ordered Ga₀.₅Al₀.₅P₀.₅As₀.₅ [Pmm2, #25], neutral Asᵢ, 32-atom cell, chemical potentials of the pure elements
functional: DFT (LDA)
remark: doubtful: it includes the strain energy of another functional's geometry
formation energy: 3.28 eV

Suzuki-type Li6MgCl8 [Fm-3m], neutral Cl vacancy (6-fold site), 30-atom cell, from the pure elements
functional: PW91
formation energy: 5.19 eV

TaSi4C5 [P3m1], neutral C-on-Si antisite (site 3 of 4), 40-atom cell, from the pure elements
functional: DFT-PBEsol
formation energy: 3.88 eV

Al₂ZnSiO₆ [P-3m1, #164], neutral Al_Zn, 40-atom cell, chemical potentials of the pure elements
functional: PBE+D3(BJ)
remark: doubtful
formation energy: -3.16 eV

Au2InGa2 [P63/mmc], neutral Au vacancy, 30-atom cell, from the pure elements
functional: DFT-PBEsol
remark: doubtful: it includes the strain energy of another functional's geometry
formation energy: 1.37 eV

ordered Sc₀.₄In₀.₄Ga₀.₂N [R3m, #160], neutral V_N (site 2 of 5), 30-atom cell, chemical potentials of the pure elements
functional: SevenNet-l3i5 (machine-learned potential)
formation energy: 1.81 eV

Al3As2Sb [Imm2], neutral As-on-Al antisite (next to 2 As and 2 Sb), 30-atom cell, from the pure elements
functional: DFT (LDA)
formation energy: 1.96 eV

VSe2 [P-3m1], neutral V vacancy, 24-atom cell, Se-rich
functional: MACE-MPA-0 (machine-learned potential)
remark: doubtful: it includes the strain energy of another functional's geometry
formation energy: 0.97 eV

ordered CdS₀.₂₅Se₀.₂₅Te₀.₅ [R3m, #160], neutral S_Se, 32-atom cell, chemical potentials of the pure elements
functional: DFT-r2SCAN
formation energy: 0.02 eV

Ta2NbIr [Fm-3m], neutral Ta vacancy, 32-atom cell, from the pure elements
functional: r²SCAN+rVV10
remark: doubtful: it includes the strain energy of another functional's geometry
formation energy: 3.75 eV

monoclinic Ag₂Te, neutral V_Ag (10-fold site), Ag-rich case, periodic cell with 24 atoms
functional: DFT-r2SCAN
formation energy: 0.40 eV

GeSiS4 [I-4], neutral Si interstitial, 30-atom cell, from the pure elements
functional: DFT-PBE
formation energy: 1.94 eV

ZnHg₂SeTe₂ [Imm2, #44], neutral Teᵢ, 30-atom cell, chemical potentials of the pure elements
functional: DFT-PBEsol
formation energy: 1.13 eV

YAu₄Ag intermetallic [F-43m, #216], neutral Y_Au, 24-atom cell, chemical potentials of the pure elements
functional: LAK
remark: doubtful: it includes the strain energy of another functional's geometry
formation energy: -0.16 eV

ordered GaP₀.₄As₀.₂Sb₀.₄ [Cm, #8], neutral V_P (site 1 of 2), 30-atom cell, chemical potentials of the pure elements
functional: MACE-MPA-0 (machine-learned potential)
formation energy: 2.48 eV

IrCuAl₂ intermetallic [Cmme, #67], neutral V_Cu, 32-atom cell, chemical potentials of the pure elements
functional: DFT-PBE
formation energy: 0.68 eV